First-principles data

Task: estimate the r2SCAN result for KBaCu4S4 [Cmmm].
Answer: heat of formation -0.92 eV per atom

Q: What does BEEF-vdW give for gadolinium pyrogermanate [P41212]?
A: The heat of formation is -2.58 eV per atom.

Task: estimate the r2SCAN result for Ni3IrS8 [P-3m1].
Answer: heat of formation -0.34 eV per atom

Q: What does r2SCAN give for Mn3Pd [Pm-3n]?
A: The heat of formation is -0.25 eV per atom.

Q: What does r²SCANh give for HgGaO2 [C2/m]?
A: The heat of formation is -1.37 eV per atom.

Q: What does r²SCAN+rVV10 give for orthorhombic silver nitrate?
A: The heat of formation is -0.34 eV per atom.
Experiment gives it a formation enthalpy of -123.1 kJ/mol, or -0.2552 eV/atom (298 K).

Task: estimate the r²SCAN+rVV10 result for PdSiSe3 [P4/mnc].
Answer: heat of formation -0.43 eV per atom

Task: estimate the r²SCAN+rVV10 result for Ge17Se2 [R-3m].
Answer: heat of formation -0.02 eV per atom

Task: estimate the r2SCAN result for silicon carbide [Pbca].
Answer: heat of formation -0.27 eV per atom
In the lab, SiC (β, cubic, F-43m) shows a formation enthalpy of -65.3 kJ/mol, or -0.338 eV/atom (298 K).

Task: estimate the r²SCAN+rVV10 result for rubidium uranate [I4/mmm].
Answer: heat of formation -2.87 eV per atom
Experimentally, it has a formation enthalpy of -1922.7 kJ/mol (298.15 K, solution calorimetry).

Task: estimate the r²SCAN+rVV10 result for NaGaSb2 [P21/c].
Answer: heat of formation -0.28 eV per atom

Q: What does r²SCAN+D4 give for GaAlIr2Te8 [Cm]?
A: The heat of formation is -0.26 eV per atom.

Task: estimate the r²SCAN+rVV10 result for Cs3YRu4Si2P2 [Cmcm].
Answer: heat of formation -0.74 eV per atom

Task: estimate the r2SCAN result for Sc17Mo3TcO35F [P1].
Answer: heat of formation -3.39 eV per atom

Task: estimate the r2SCAN result for Fe2GaTe [P-62m].
Answer: heat of formation 0.14 eV per atom

Task: estimate the r2SCAN result for Sr4As2O [I4/mmm].
Answer: heat of formation -1.85 eV per atom